Q: What does HSE06 give for the Mn_{Ga}-Li_{i} associate in alpha-GaN (charge +1, spin 2, about C1 symmetry, nucleus: Ga with 4 N at 1.88 to 2.00 Å and 1 Li at 2.33 Å, 3.39 Å from the atom with the most spin) (remark: the isotropic part lacks core polarization)?
A: The A_iso(⁶⁹Ga) is 21.8 MHz and the dipolar hyperfine coupling T(⁶⁹Ga) (A∥ = A_iso + 2T) is 1.50 MHz.